Calculated properties

Co2 Ni3 Pt2 (100) surface in C2/m, 4.0 Å slab; HSE12s; total magnetic moment per atom: 1.25 Bohr magnetons per atom
Mg1 Pb3 Sn2 Te6 in P-1, Bi atom occupying a Te lattice site (BiTe) (next to 3 Pb and 3 Sn), sublattice concentration 1/18; hybrid DFT (HSE06); calculated widest DOS gap near the Fermi level E_F: 0.694 eV; calculated gap between the highest occupied and lowest unoccupied levels: 0.000 eV
PtPd12In3 in P4/mmm, neutral In vacancy (site 2 of 2), 32-atom cell; r²SCAN+D3(BJ)-ATM+SOC; N(E) within ~0.4 eV of E_F: 0.980 states/eV per atom
Y2ZnGa3 in P3m1, (11-20) surface, 4.3 Å film; hybrid DFT (HSE06) (remark: doubtful: it includes the strain energy of another functional's geometry); surface energy σ: 1.27 J/m²
Al5 Co1 in P-3m1; MACE-MPA-0 (machine-learned potential); enthalpy of formation: -0.12 eV atom⁻¹
Br6 Sn1 Zr1 (11-20) surface in R-3, 13.6 Å slab; DFT (PBEsol) (remark: doubtful: the cells may differ in a second way, such as a distortion that only some of them made, so their differences needn't come from the stated change); calculated lowest direct bandgap: 2.243 eV
ordered Ge1.5Si1.5C2 in Imm2, P atom occupying a Ge lattice site (PGe) (site 1 of 3), sublattice concentration 1/15; DFT-LDA; N(E) within ~0.4 eV of E_F: 0.161 states/eV per atom
Mo3 S3 Se5 V1 in P3m1, Sb atom occupying a Se lattice site (Sb_Se) (site 4 of 5), sublattice concentration 1/15; HSE06+D3(BJ) (remark: doubtful: the cells may be in different spin or electronic states, so their differences needn't come from the stated change); spin polarization ratio near the Fermi energy: 46.34 %; net magnetic moment of the simulation cell (spin only): 2.074 μ_B
Mo6 Ta1 in R-3; r²SCAN+SOC (remark: doubtful: it includes the strain energy of another functional's geometry); enthalpy of formation: -0.06 eV atom⁻¹
K4MgCdSn2 in P-6m2, #187, Rb-on-K substitution (next to 4 K, 3 Mg and 4 Sn), 1 in every 16 substituted; DFT (PBEsol); substitution energy: 0.10 eV
bismuth sulfide (Bi2S3) in P-1, neutral Bi-site vacancy (VBi) (site 3 of 3), cell size N_atoms = 30; r²SCAN+D4 (remark: doubtful); net magnetic moment of the simulation cell (spin only): 0.475 μ_B; maximum local spin moment: 0.062 μ_B
Se10 Sn3 V2 in C2/m; HSE06+D3(BJ); maximum local spin moment: 1.768 μ_B